First-principles data

We ran r2SCAN+rVV10 on atomic Cl adsorbed on bare α-quartz SiO2(0001), closed by siloxane bridges (coverage of 0.70 × 10¹⁴ cm⁻²) and found that its smallest interatomic distance between non-bonded adsorbate Cl and surface O atoms is 2.61 Å.